DFT results

| Crystal | Method | Remark | Result |
|---|---|---|---|
| rhombohedral Ga7Te10(01-12)/cubic CsCl(110) stack | r2SCAN+rVV10 | - | work of separation W_sep 0.259 J m-2; minimum atom–atom distance between film and substrate 2.26 Å; interface dipole 1.45 eV |
| Pnnm OsAs2(010) on I-42d CuInSe2(103) | r2SCAN+rVV10 | - | work of separation W_sep 0.954 J m-2; minimum atom–atom distance between film and substrate 2.34 Å; interface dipole -0.0645 eV |
| 2D heterostructure AlOCl/GeI2 | HSE06 with r2SCAN's spin-orbit shift | - | calculated band gap of GeI2 2.66 eV; calculated band gap of AlOCl 7.51 eV |
| In0.5Ga0.5As0.25P0.75/GaAs heterojunction, (001) orientation, at the in-plane lattice constant of GaAs | HSE06 with spin–orbit coupling | - | conduction band offset E_c(GaAs) − E_c(In0.5Ga0.5As0.25P0.75) -0.0445 eV; valence band offset E_v(In0.5Ga0.5As0.25P0.75) − E_v(GaAs) -0.283 eV; calculated band gap of In0.5Ga0.5As0.25P0.75 1.63 eV; calculated band gap of GaAs 1.30 eV |
| rhombohedral RbLaO2(0001)/hexagonal MoTe2(0001) heterojunction | r2SCAN+rVV10 with HSE06 band edges | - | valence band offset E_v(RbLaO2) − E_v(MoTe2) 0.140 eV; conduction band offset E_c(RbLaO2) − E_c(MoTe2) 3.68 eV |
| ZnO/MgxZn1−xO (x = 0.3125) heterojunction, (0001) orientation, at the in-plane lattice constant of Cd0.125Zn0.875O | HSE06 with spin–orbit coupling | - | conduction band offset E_c(Mg0.3125Zn0.6875O) − E_c(ZnO) 0.400 eV; calculated band gap of ZnO 2.48 eV; calculated band gap of Mg0.3125Zn0.6875O 3.15 eV |
| rhombohedral Sr3P2O8(0001)/trigonal GaPO4(0001) stack | r2SCAN+rVV10 | - | work of separation W_sep 1.22 J m-2; minimum atom–atom distance between film and substrate 1.87 Å; interface dipole -2.93 eV |
| C2/m In2Ge2O7(010) on P-3c1 Mg4Ta2O9(0001) | r2SCAN+rVV10 | - | work of separation W_sep 1.71 J m-2; minimum atom–atom distance between film and substrate 1.90 Å; interface dipole 1.73 eV |
| hexagonal YCu5(0001)/fcc Au(111) stack | r2SCAN+rVV10 | - | work of separation W_sep 3.28 J m-2; minimum atom–atom distance between film and substrate 2.65 Å; junction contact potential -0.678 eV |
| Pd(111)/WO3(001) | r2SCAN+rVV10 | this method failed a lab check: a work of adhesion's change between two substrates | work of separation W_sep 0.740 J m-2; work of adhesion (capped at twice the metal surface energy) 0.745 J m-2; contact angle 127 degrees |
| Bi deposited on BAs(110) | r2SCAN meta-GGA | - | interfacial energy 1.16 J m-2 |
| orthorhombic BaB2Se6(001)/cubic Mg2Sn(110) stack | r2SCAN+rVV10 | - | work of separation W_sep 0.522 J m-2; minimum atom–atom distance between film and substrate 2.51 Å; interface dipole 0.831 eV |